Relaxed structures from a DFT study of an adlayer of acac on Rh(100)

They can include metastable forms and reference structures, such as a clean host or a free molecule. Learned potentials proposed many of the starting structures, and made any amorphous part.

A slab (C10H14O4Rh125), relaxed in rev-vdW-DF2 with the first 75 atoms held:
153
Lattice="13.4753 0 0 0 13.4753 0 0 0 27.5" pbc="T T F"
Rh 0 0 6
Rh 2.695 0 6
Rh 5.39 0 6
Rh 8.085 0 6
Rh 10.78 0 6
Rh 0 2.695 6
Rh 2.695 2.695 6
Rh 5.39 2.695 6
Rh 8.085 2.695 6
Rh 10.78 2.695 6
Rh 0 5.39 6
Rh 2.695 5.39 6
Rh 5.39 5.39 6
Rh 8.085 5.39 6
Rh 10.78 5.39 6
Rh 0 8.085 6
Rh 2.695 8.085 6
Rh 5.39 8.085 6
Rh 8.085 8.085 6
Rh 10.78 8.085 6
Rh 0 10.78 6
Rh 2.695 10.78 6
Rh 5.39 10.78 6
Rh 8.085 10.78 6
Rh 10.78 10.78 6
Rh 1.348 1.348 7.906
Rh 4.043 1.348 7.906
Rh 6.738 1.348 7.906
Rh 9.433 1.348 7.906
Rh 12.128 1.348 7.906
Rh 1.348 4.043 7.906
Rh 4.043 4.043 7.906
Rh 6.738 4.043 7.906
Rh 9.433 4.043 7.906
Rh 12.128 4.043 7.906
Rh 1.348 6.738 7.906
Rh 4.043 6.738 7.906
Rh 6.738 6.738 7.906
Rh 9.433 6.738 7.906
Rh 12.128 6.738 7.906
Rh 1.348 9.433 7.906
Rh 4.043 9.433 7.906
Rh 6.738 9.433 7.906
Rh 9.433 9.433 7.906
Rh 12.128 9.433 7.906
Rh 1.348 12.128 7.906
Rh 4.043 12.128 7.906
Rh 6.738 12.128 7.906
Rh 9.433 12.128 7.906
Rh 12.128 12.128 7.906
Rh 0 0 9.811
Rh 2.695 0 9.811
Rh 5.39 0 9.811
Rh 8.085 0 9.811
Rh 10.78 0 9.811
Rh 0 2.695 9.811
Rh 2.695 2.695 9.811
Rh 5.39 2.695 9.811
Rh 8.085 2.695 9.811
Rh 10.78 2.695 9.811
Rh 0 5.39 9.811
Rh 2.695 5.39 9.811
Rh 5.39 5.39 9.811
Rh 8.085 5.39 9.811
Rh 10.78 5.39 9.811
Rh 0 8.085 9.811
Rh 2.695 8.085 9.811
Rh 5.39 8.085 9.811
Rh 8.085 8.085 9.811
Rh 10.78 8.085 9.811
Rh 0 10.78 9.811
Rh 2.695 10.78 9.811
Rh 5.39 10.78 9.811
Rh 8.085 10.78 9.811
Rh 10.78 10.78 9.811
Rh 4.04 1.344 11.719
Rh 6.74 1.346 11.716
Rh 1.337 1.365 11.746
Rh 9.445 1.358 11.733
Rh 12.129 1.352 11.735
Rh 4.036 4.044 11.716
Rh 6.733 4.041 11.708
Rh 9.427 4.043 11.717
Rh 12.125 4.042 11.729
Rh 1.339 6.719 11.741
Rh 6.739 6.743 11.73
Rh 12.127 6.734 11.729
Rh 4.052 6.751 11.736
Rh 1.349 9.432 11.709
Rh 4.037 9.434 11.727
Rh 6.734 9.433 11.731
Rh 12.124 9.435 11.711
Rh 1.355 12.133 11.716
Rh 4.054 12.115 11.741
Rh 6.737 12.124 11.735
Rh 9.421 12.114 11.741
Rh 12.128 12.129 11.714
Rh 1.327 4.042 11.77
Rh 9.431 6.743 11.753
Rh 9.411 9.432 11.763
Rh 5.391 0.025 13.548
Rh 8.095 0.029 13.543
Rh 8.065 2.695 13.542
Rh 5.392 5.364 13.546
Rh 8.075 5.362 13.534
Rh 0.013 8.116 13.542
Rh 2.684 8.086 13.544
Rh 10.811 8.108 13.55
Rh 0.003 10.779 13.55
Rh 2.674 10.781 13.545
Rh 0.012 13.447 13.544
Rh 10.787 13.453 13.547
Rh 0.019 2.667 13.631
Rh 2.73 2.692 13.557
Rh 5.393 2.696 13.553
Rh 10.768 2.669 13.636
Rh 0.023 5.423 13.631
Rh 2.726 5.395 13.555
Rh 10.775 5.419 13.631
Rh 8.108 8.049 13.626
Rh 5.386 8.054 13.641
Rh 5.384 10.807 13.64
Rh 8.11 10.81 13.628
Rh 10.813 10.783 13.555
Rh 2.703 13.473 13.552
O 12.893 2.661 15.549
C 10.891 4.057 15.541
O 12.891 5.454 15.548
C 5.521 9.421 15.546
O 7.52 10.819 15.55
C 11.574 2.756 15.649
C 11.571 5.36 15.643
O 7.525 8.024 15.554
C 6.205 8.12 15.652
C 6.202 10.723 15.65
H 9.88 4.058 15.957
H 4.512 9.42 15.966
H 11.241 7.429 16.143
H 11.237 0.694 16.173
H 5.862 6.056 16.166
H 5.864 12.786 16.172
C 10.931 1.696 16.519
H 9.835 1.762 16.509
H 9.821 6.382 16.459
C 10.917 6.432 16.49
H 4.466 7.126 16.514
C 5.561 7.058 16.518
H 4.464 11.717 16.515
C 5.56 11.783 16.521
H 11.258 6.318 17.535
H 11.294 1.819 17.555
H 5.927 7.175 17.554
H 5.926 11.663 17.556

A slab (C10H14O4Rh125), relaxed in rev-vdW-DF2 with the first 75 atoms held:
153
Lattice="13.4753 0 0 0 13.4753 0 0 0 27.5" pbc="T T F"
Rh 0 0 6
Rh 2.695 0 6
Rh 5.39 0 6
Rh 8.085 0 6
Rh 10.78 0 6
Rh 0 2.695 6
Rh 2.695 2.695 6
Rh 5.39 2.695 6
Rh 8.085 2.695 6
Rh 10.78 2.695 6
Rh 0 5.39 6
Rh 2.695 5.39 6
Rh 5.39 5.39 6
Rh 8.085 5.39 6
Rh 10.78 5.39 6
Rh 0 8.085 6
Rh 2.695 8.085 6
Rh 5.39 8.085 6
Rh 8.085 8.085 6
Rh 10.78 8.085 6
Rh 0 10.78 6
Rh 2.695 10.78 6
Rh 5.39 10.78 6
Rh 8.085 10.78 6
Rh 10.78 10.78 6
Rh 1.348 1.348 7.906
Rh 4.043 1.348 7.906
Rh 6.738 1.348 7.906
Rh 9.433 1.348 7.906
Rh 12.128 1.348 7.906
Rh 1.348 4.043 7.906
Rh 4.043 4.043 7.906
Rh 6.738 4.043 7.906
Rh 9.433 4.043 7.906
Rh 12.128 4.043 7.906
Rh 1.348 6.738 7.906
Rh 4.043 6.738 7.906
Rh 6.738 6.738 7.906
Rh 9.433 6.738 7.906
Rh 12.128 6.738 7.906
Rh 1.348 9.433 7.906
Rh 4.043 9.433 7.906
Rh 6.738 9.433 7.906
Rh 9.433 9.433 7.906
Rh 12.128 9.433 7.906
Rh 1.348 12.128 7.906
Rh 4.043 12.128 7.906
Rh 6.738 12.128 7.906
Rh 9.433 12.128 7.906
Rh 12.128 12.128 7.906
Rh 0 0 9.811
Rh 2.695 0 9.811
Rh 5.39 0 9.811
Rh 8.085 0 9.811
Rh 10.78 0 9.811
Rh 0 2.695 9.811
Rh 2.695 2.695 9.811
Rh 5.39 2.695 9.811
Rh 8.085 2.695 9.811
Rh 10.78 2.695 9.811
Rh 0 5.39 9.811
Rh 2.695 5.39 9.811
Rh 5.39 5.39 9.811
Rh 8.085 5.39 9.811
Rh 10.78 5.39 9.811
Rh 0 8.085 9.811
Rh 2.695 8.085 9.811
Rh 5.39 8.085 9.811
Rh 8.085 8.085 9.811
Rh 10.78 8.085 9.811
Rh 0 10.78 9.811
Rh 2.695 10.78 9.811
Rh 5.39 10.78 9.811
Rh 8.085 10.78 9.811
Rh 10.78 10.78 9.811
Rh 1.356 1.348 11.732
Rh 4.052 1.332 11.747
Rh 6.733 1.339 11.726
Rh 9.428 1.338 11.722
Rh 12.135 1.354 11.726
Rh 1.345 4.049 11.728
Rh 4.029 4.022 11.734
Rh 6.735 4.042 11.717
Rh 12.138 4.036 11.739
Rh 9.437 4.056 11.719
Rh 1.339 6.735 11.71
Rh 4.039 6.727 11.706
Rh 6.738 6.736 11.722
Rh 12.116 6.734 11.72
Rh 1.342 9.436 11.71
Rh 4.037 9.426 11.709
Rh 6.735 9.427 11.739
Rh 12.127 9.43 11.712
Rh 6.74 12.116 11.72
Rh 9.434 12.109 11.735
Rh 12.157 12.143 11.733
Rh 9.406 6.771 11.76
Rh 9.417 9.454 11.754
Rh 4.041 12.134 11.761
Rh 1.356 12.152 11.767
Rh 10.792 0 13.529
Rh 8.087 2.717 13.539
Rh 10.758 2.701 13.544
Rh 2.698 5.41 13.54
Rh 5.381 5.363 13.542
Rh 13.47 5.41 13.544
Rh 5.337 8.015 13.533
Rh 2.668 8.076 13.537
Rh 2.679 10.742 13.544
Rh 10.825 10.78 13.542
Rh 8.129 0.112 13.586
Rh 2.724 2.704 13.625
Rh 5.413 2.691 13.552
Rh 13.443 2.699 13.638
Rh 8.077 5.388 13.555
Rh 10.779 5.393 13.555
Rh 8.073 8.064 13.636
Rh 10.797 8.087 13.555
Rh 13.473 8.083 13.551
Rh 0.005 10.748 13.554
Rh 5.31 10.698 13.636
Rh 13.463 13.449 13.63
Rh 2.744 13.46 13.647
Rh 8.174 10.825 13.676
Rh 5.485 13.374 13.669
O 7.534 9.536 15.215
O 7.792 12.342 15.175
C 1.312 2.589 15.538
C 6.252 9.83 15.53
C 6.46 12.449 15.495
O 2.793 0.641 15.567
O 13.45 0.551 15.552
C 0.034 1.871 15.65
C 2.641 1.959 15.644
C 5.741 11.18 15.653
H 5.631 7.753 15.806
H 1.282 3.603 15.944
H 11.434 2.162 16.148
H 4.682 2.481 16.129
H 4.809 11.262 16.221
H 6.66 0.975 16.303
C 5.558 8.741 16.313
C 12.426 2.488 16.509
C 3.663 2.676 16.505
H 12.468 3.584 16.507
H 3.497 3.761 16.514
H 4.501 8.973 16.491
C 6.187 0.018 16.562
H 5.106 0.162 16.692
H 6.08 8.624 17.28
H 12.541 2.12 17.545
H 3.599 2.289 17.538
H 6.617 13.14 17.518

A slab (C10H14O4Rh125), relaxed in rev-vdW-DF2 with the first 75 atoms held:
153
Lattice="13.4753 0 0 0 13.4753 0 0 0 27.5" pbc="T T F"
Rh 0 0 6
Rh 2.695 0 6
Rh 5.39 0 6
Rh 8.085 0 6
Rh 10.78 0 6
Rh 0 2.695 6
Rh 2.695 2.695 6
Rh 5.39 2.695 6
Rh 8.085 2.695 6
Rh 10.78 2.695 6
Rh 0 5.39 6
Rh 2.695 5.39 6
Rh 5.39 5.39 6
Rh 8.085 5.39 6
Rh 10.78 5.39 6
Rh 0 8.085 6
Rh 2.695 8.085 6
Rh 5.39 8.085 6
Rh 8.085 8.085 6
Rh 10.78 8.085 6
Rh 0 10.78 6
Rh 2.695 10.78 6
Rh 5.39 10.78 6
Rh 8.085 10.78 6
Rh 10.78 10.78 6
Rh 1.348 1.348 7.906
Rh 4.043 1.348 7.906
Rh 6.738 1.348 7.906
Rh 9.433 1.348 7.906
Rh 12.128 1.348 7.906
Rh 1.348 4.043 7.906
Rh 4.043 4.043 7.906
Rh 6.738 4.043 7.906
Rh 9.433 4.043 7.906
Rh 12.128 4.043 7.906
Rh 1.348 6.738 7.906
Rh 4.043 6.738 7.906
Rh 6.738 6.738 7.906
Rh 9.433 6.738 7.906
Rh 12.128 6.738 7.906
Rh 1.348 9.433 7.906
Rh 4.043 9.433 7.906
Rh 6.738 9.433 7.906
Rh 9.433 9.433 7.906
Rh 12.128 9.433 7.906
Rh 1.348 12.128 7.906
Rh 4.043 12.128 7.906
Rh 6.738 12.128 7.906
Rh 9.433 12.128 7.906
Rh 12.128 12.128 7.906
Rh 0 0 9.811
Rh 2.695 0 9.811
Rh 5.39 0 9.811
Rh 8.085 0 9.811
Rh 10.78 0 9.811
Rh 0 2.695 9.811
Rh 2.695 2.695 9.811
Rh 5.39 2.695 9.811
Rh 8.085 2.695 9.811
Rh 10.78 2.695 9.811
Rh 0 5.39 9.811
Rh 2.695 5.39 9.811
Rh 5.39 5.39 9.811
Rh 8.085 5.39 9.811
Rh 10.78 5.39 9.811
Rh 0 8.085 9.811
Rh 2.695 8.085 9.811
Rh 5.39 8.085 9.811
Rh 8.085 8.085 9.811
Rh 10.78 8.085 9.811
Rh 0 10.78 9.811
Rh 2.695 10.78 9.811
Rh 5.39 10.78 9.811
Rh 8.085 10.78 9.811
Rh 10.78 10.78 9.811
Rh 4.039 1.347 11.731
Rh 6.74 1.35 11.71
Rh 9.436 1.347 11.712
Rh 1.349 1.353 11.731
Rh 12.134 1.35 11.735
Rh 1.348 4.05 11.728
Rh 4.029 4.035 11.738
Rh 6.737 4.044 11.717
Rh 9.44 4.047 11.717
Rh 12.143 4.032 11.741
Rh 1.35 6.737 11.713
Rh 4.053 6.747 11.738
Rh 6.737 6.74 11.736
Rh 12.124 6.733 11.718
Rh 9.421 6.754 11.746
Rh 1.344 9.436 11.708
Rh 4.034 9.431 11.721
Rh 6.734 9.431 11.73
Rh 12.122 9.433 11.714
Rh 6.736 12.121 11.725
Rh 9.424 12.108 11.737
Rh 12.144 12.14 11.74
Rh 9.411 9.43 11.768
Rh 4.036 12.127 11.754
Rh 1.35 12.151 11.762
Rh 5.42 0.016 13.537
Rh 8.095 0.028 13.54
Rh 5.417 2.696 13.546
Rh 10.755 2.696 13.547
Rh 0.001 5.411 13.545
Rh 2.696 5.411 13.545
Rh 5.387 5.367 13.547
Rh 8.095 5.359 13.545
Rh 2.673 8.082 13.544
Rh 2.677 10.75 13.546
Rh 10.761 13.467 13.542
Rh 2.73 2.704 13.641
Rh 8.087 2.695 13.551
Rh 13.451 2.703 13.64
Rh 10.79 5.389 13.552
Rh 0.004 8.084 13.552
Rh 5.379 8.057 13.637
Rh 8.103 8.056 13.63
Rh 10.813 8.08 13.555
Rh 0 10.747 13.554
Rh 5.38 10.805 13.633
Rh 8.107 10.813 13.628
Rh 10.81 10.776 13.554
Rh 2.729 13.449 13.628
Rh 13.451 13.453 13.626
O 13.442 0.568 15.547
C 1.362 2.568 15.544
O 7.503 8.052 15.549
C 5.503 9.452 15.544
O 7.506 10.842 15.545
O 2.76 0.566 15.552
C 2.664 1.886 15.649
C 6.187 10.753 15.643
C 0.06 1.886 15.65
C 6.185 8.15 15.65
H 1.362 3.577 15.965
H 4.493 9.454 15.962
H 5.861 12.825 16.123
H 4.727 2.235 16.164
H 11.475 2.214 16.182
H 5.854 6.091 16.185
C 3.724 2.527 16.52
C 12.477 2.525 16.524
H 3.65 3.622 16.523
H 12.538 3.621 16.513
C 5.543 7.094 16.526
H 4.447 7.158 16.513
H 4.444 11.783 16.465
C 5.54 11.832 16.485
H 5.892 11.729 17.528
H 3.611 2.152 17.554
H 12.605 2.164 17.56
H 5.904 7.224 17.562

A slab (C15H21O6Rh125), relaxed in rev-vdW-DF2 with the first 75 atoms held:
167
Lattice="13.4753 0 0 0 13.4753 0 0 0 27.5" pbc="T T F"
Rh 0 0 6
Rh 2.695 0 6
Rh 5.39 0 6
Rh 8.085 0 6
Rh 10.78 0 6
Rh 0 2.695 6
Rh 2.695 2.695 6
Rh 5.39 2.695 6
Rh 8.085 2.695 6
Rh 10.78 2.695 6
Rh 0 5.39 6
Rh 2.695 5.39 6
Rh 5.39 5.39 6
Rh 8.085 5.39 6
Rh 10.78 5.39 6
Rh 0 8.085 6
Rh 2.695 8.085 6
Rh 5.39 8.085 6
Rh 8.085 8.085 6
Rh 10.78 8.085 6
Rh 0 10.78 6
Rh 2.695 10.78 6
Rh 5.39 10.78 6
Rh 8.085 10.78 6
Rh 10.78 10.78 6
Rh 1.348 1.348 7.906
Rh 4.043 1.348 7.906
Rh 6.738 1.348 7.906
Rh 9.433 1.348 7.906
Rh 12.128 1.348 7.906
Rh 1.348 4.043 7.906
Rh 4.043 4.043 7.906
Rh 6.738 4.043 7.906
Rh 9.433 4.043 7.906
Rh 12.128 4.043 7.906
Rh 1.348 6.738 7.906
Rh 4.043 6.738 7.906
Rh 6.738 6.738 7.906
Rh 9.433 6.738 7.906
Rh 12.128 6.738 7.906
Rh 1.348 9.433 7.906
Rh 4.043 9.433 7.906
Rh 6.738 9.433 7.906
Rh 9.433 9.433 7.906
Rh 12.128 9.433 7.906
Rh 1.348 12.128 7.906
Rh 4.043 12.128 7.906
Rh 6.738 12.128 7.906
Rh 9.433 12.128 7.906
Rh 12.128 12.128 7.906
Rh 0 0 9.811
Rh 2.695 0 9.811
Rh 5.39 0 9.811
Rh 8.085 0 9.811
Rh 10.78 0 9.811
Rh 0 2.695 9.811
Rh 2.695 2.695 9.811
Rh 5.39 2.695 9.811
Rh 8.085 2.695 9.811
Rh 10.78 2.695 9.811
Rh 0 5.39 9.811
Rh 2.695 5.39 9.811
Rh 5.39 5.39 9.811
Rh 8.085 5.39 9.811
Rh 10.78 5.39 9.811
Rh 0 8.085 9.811
Rh 2.695 8.085 9.811
Rh 5.39 8.085 9.811
Rh 8.085 8.085 9.811
Rh 10.78 8.085 9.811
Rh 0 10.78 9.811
Rh 2.695 10.78 9.811
Rh 5.39 10.78 9.811
Rh 8.085 10.78 9.811
Rh 10.78 10.78 9.811
Rh 4.04 1.346 11.73
Rh 9.435 1.346 11.707
Rh 1.353 1.351 11.724
Rh 6.74 1.351 11.709
Rh 12.135 1.351 11.726
Rh 4.032 4.034 11.735
Rh 6.736 4.042 11.714
Rh 9.438 4.046 11.71
Rh 12.142 4.03 11.73
Rh 1.353 4.051 11.717
Rh 4.056 6.747 11.732
Rh 6.739 6.738 11.732
Rh 12.125 6.736 11.726
Rh 1.34 6.755 11.729
Rh 9.43 6.76 11.749
Rh 4.032 9.432 11.714
Rh 6.727 9.43 11.721
Rh 12.121 9.433 11.719
Rh 6.738 12.123 11.722
Rh 9.433 12.101 11.742
Rh 12.142 12.135 11.745
Rh 1.32 9.434 11.751
Rh 9.402 9.433 11.751
Rh 1.343 12.132 11.775
Rh 4.037 12.127 11.75
Rh 5.422 0.013 13.536
Rh 8.096 0.029 13.535
Rh 10.76 0.014 13.535
Rh 5.417 2.696 13.546
Rh 8.09 2.695 13.549
Rh 10.757 2.695 13.544
Rh 0.012 5.383 13.531
Rh 2.703 5.41 13.541
Rh 5.39 5.368 13.545
Rh 8.094 5.357 13.54
Rh 10.787 5.364 13.543
Rh 2.704 8.081 13.547
Rh 13.457 0.009 13.609
Rh 2.731 2.704 13.638
Rh 13.451 2.708 13.637
Rh 0.025 8.047 13.635
Rh 10.793 8.049 13.621
Rh 5.385 8.057 13.645
Rh 8.082 8.054 13.604
Rh 0.02 10.781 13.636
Rh 2.708 10.752 13.55
Rh 5.388 10.802 13.639
Rh 8.085 10.813 13.603
Rh 10.8 10.802 13.624
Rh 2.732 13.45 13.627
O 13.433 0.586 15.541
C 1.368 2.576 15.543
C 10.883 9.4 15.52
O 7.547 10.827 15.549
O 2.755 0.565 15.552
C 0.061 1.905 15.646
C 2.665 1.886 15.645
O 12.88 7.988 15.555
O 7.545 8.056 15.553
C 11.561 8.095 15.639
C 5.539 9.445 15.563
C 6.222 10.745 15.645
C 11.587 10.689 15.647
O 12.907 10.76 15.553
C 6.22 8.144 15.652
H 9.861 9.409 15.913
H 1.375 3.587 15.961
H 4.53 9.447 15.985
H 4.733 2.233 16.147
H 11.164 6.032 16.112
H 5.901 12.823 16.107
H 11.478 2.272 16.172
H 5.885 6.076 16.152
H 11.316 12.744 16.219
C 3.732 2.525 16.511
C 12.486 2.549 16.527
H 3.66 3.621 16.515
H 12.573 3.643 16.538
C 10.888 7.035 16.486
H 4.489 7.143 16.521
C 5.586 7.075 16.517
H 9.795 7.138 16.483
H 9.852 11.712 16.47
C 10.949 11.749 16.518
H 4.485 11.786 16.469
C 5.582 11.833 16.481
H 3.625 2.148 17.545
H 11.261 7.12 17.523
H 5.939 11.74 17.523
H 12.6 2.164 17.556
H 5.961 7.183 17.55
H 11.27 11.582 17.563

A slab (C15H21O6Rh125), relaxed in rev-vdW-DF2 with the first 75 atoms held:
167
Lattice="13.4753 0 0 0 13.4753 0 0 0 27.5" pbc="T T F"
Rh 0 0 6
Rh 2.695 0 6
Rh 5.39 0 6
Rh 8.085 0 6
Rh 10.78 0 6
Rh 0 2.695 6
Rh 2.695 2.695 6
Rh 5.39 2.695 6
Rh 8.085 2.695 6
Rh 10.78 2.695 6
Rh 0 5.39 6
Rh 2.695 5.39 6
Rh 5.39 5.39 6
Rh 8.085 5.39 6
Rh 10.78 5.39 6
Rh 0 8.085 6
Rh 2.695 8.085 6
Rh 5.39 8.085 6
Rh 8.085 8.085 6
Rh 10.78 8.085 6
Rh 0 10.78 6
Rh 2.695 10.78 6
Rh 5.39 10.78 6
Rh 8.085 10.78 6
Rh 10.78 10.78 6
Rh 1.348 1.348 7.906
Rh 4.043 1.348 7.906
Rh 6.738 1.348 7.906
Rh 9.433 1.348 7.906
Rh 12.128 1.348 7.906
Rh 1.348 4.043 7.906
Rh 4.043 4.043 7.906
Rh 6.738 4.043 7.906
Rh 9.433 4.043 7.906
Rh 12.128 4.043 7.906
Rh 1.348 6.738 7.906
Rh 4.043 6.738 7.906
Rh 6.738 6.738 7.906
Rh 9.433 6.738 7.906
Rh 12.128 6.738 7.906
Rh 1.348 9.433 7.906
Rh 4.043 9.433 7.906
Rh 6.738 9.433 7.906
Rh 9.433 9.433 7.906
Rh 12.128 9.433 7.906
Rh 1.348 12.128 7.906
Rh 4.043 12.128 7.906
Rh 6.738 12.128 7.906
Rh 9.433 12.128 7.906
Rh 12.128 12.128 7.906
Rh 0 0 9.811
Rh 2.695 0 9.811
Rh 5.39 0 9.811
Rh 8.085 0 9.811
Rh 10.78 0 9.811
Rh 0 2.695 9.811
Rh 2.695 2.695 9.811
Rh 5.39 2.695 9.811
Rh 8.085 2.695 9.811
Rh 10.78 2.695 9.811
Rh 0 5.39 9.811
Rh 2.695 5.39 9.811
Rh 5.39 5.39 9.811
Rh 8.085 5.39 9.811
Rh 10.78 5.39 9.811
Rh 0 8.085 9.811
Rh 2.695 8.085 9.811
Rh 5.39 8.085 9.811
Rh 8.085 8.085 9.811
Rh 10.78 8.085 9.811
Rh 0 10.78 9.811
Rh 2.695 10.78 9.811
Rh 5.39 10.78 9.811
Rh 8.085 10.78 9.811
Rh 10.78 10.78 9.811
Rh 1.349 1.347 11.719
Rh 9.43 1.344 11.711
Rh 12.13 1.342 11.719
Rh 4.045 1.356 11.727
Rh 6.737 1.351 11.715
Rh 1.348 4.022 11.741
Rh 9.429 4.049 11.724
Rh 12.131 4.047 11.745
Rh 6.743 4.058 11.727
Rh 1.351 6.734 11.719
Rh 6.73 6.742 11.719
Rh 9.42 6.741 11.724
Rh 12.095 6.731 11.744
Rh 4.039 6.751 11.719
Rh 1.352 9.427 11.722
Rh 4.027 9.427 11.745
Rh 6.75 9.422 11.736
Rh 9.433 9.429 11.73
Rh 1.349 12.134 11.712
Rh 4.024 12.134 11.745
Rh 6.734 12.127 11.715
Rh 9.439 12.127 11.715
Rh 4.014 4.059 11.753
Rh 12.134 9.413 11.753
Rh 12.162 12.118 11.752
Rh 5.418 0.005 13.546
Rh 5.415 2.713 13.538
Rh 8.083 2.674 13.542
Rh 10.764 2.676 13.528
Rh 0.003 5.395 13.54
Rh 5.386 5.403 13.538
Rh 5.386 8.088 13.545
Rh 5.408 10.783 13.542
Rh 8.087 10.806 13.545
Rh 10.786 10.804 13.54
Rh 10.758 13.474 13.544
Rh 2.73 0.035 13.624
Rh 8.087 0 13.552
Rh 13.445 0.014 13.63
Rh 2.723 2.726 13.615
Rh 13.448 2.709 13.608
Rh 2.698 5.362 13.607
Rh 8.076 5.362 13.641
Rh 10.785 5.364 13.611
Rh 8.075 8.114 13.647
Rh 10.785 8.112 13.614
Rh 13.462 8.066 13.603
Rh 2.761 10.829 13.575
Rh 13.447 10.767 13.607
Rh 2.727 8.212 13.774
O 2.259 6.611 15.214
O 1.424 10.493 15.166
C 1.345 0.159 15.524
O 13.426 2.163 15.546
O 10.231 5.349 15.547
C 1.806 9.204 15.481
C 0.046 0.842 15.638
C 2.644 0.846 15.637
O 2.736 2.166 15.552
C 8.908 5.438 15.644
C 8.226 6.74 15.551
C 0.983 6.867 15.575
O 10.234 8.127 15.556
C 0.642 8.261 15.594
C 8.912 8.039 15.652
H 1.349 12.616 15.922
H 0.421 4.809 16.031
H 7.218 6.74 15.973
H 4.707 0.493 16.155
H 11.46 0.492 16.159
H 8.579 3.373 16.161
H 13.249 8.587 16.187
H 8.582 10.103 16.173
C 0.27 5.836 16.404
H 3.658 9.86 16.395
C 3.702 0.197 16.506
C 12.464 0.195 16.509
H 7.176 4.434 16.508
C 8.272 4.373 16.513
H 12.67 6.05 16.471
H 7.179 9.04 16.516
C 8.275 9.102 16.523
H 3.624 12.577 16.5
H 12.539 12.575 16.503
C 2.809 9.2 16.626
H 3.188 8.19 16.822
H 0.703 5.87 17.423
H 3.585 0.565 17.541
H 12.582 0.563 17.544
H 8.639 4.492 17.549
H 2.305 9.576 17.536
H 8.64 8.981 17.559
